DFT results

PET-OMat-S (machine-learned potential) run on CuPtCo in P3m1, trigonal, (0001) biaxial strain, ε = +1.5% finished: mean atomic volume = 13 Å3/atom
HSEsol run on ordered GaSbS₁.₅Te₁.₅, two-dimensional (2D) nanosheet, with the lattice vectors of Sc₂Sb₂S₃Te₃ finished: computed band-gap energy = 0.8 eV
GGA-PBE run on Al₉ZnMnW in P6̄m2, hexagonal finished: mean atomic volume = 16 Å3/atom
GGA-PBE run on GeHf₅N₈ in R3̄m, rhombohedral finished: computed band-gap energy = 0.6 eV